Calculated properties

When CuScSnS3 (Cmc21) is calculated with r²SCAN shifted to the HSE06 gap, the theoretical onset above band gap is 0.22 eV, the onset of direct absorption at 10 per μm is 2.81 eV, the direct absorption at 589 nm is 0.00 per μm and the efficiency of an ideal solar cell 0.5 μm thick by direct absorption is 15.9 %.

We ran r²SCAN+U shifted to the HSE06 gap on Na3CoO4 (Fmm2) and found that its theoretical onset above band gap is 0.23 eV, its onset of direct absorption at 10 per μm is 2.59 eV, its direct absorption at 589 nm is 0.00 per μm and its efficiency of an ideal solar cell 0.5 μm thick by direct absorption is 12.7 %.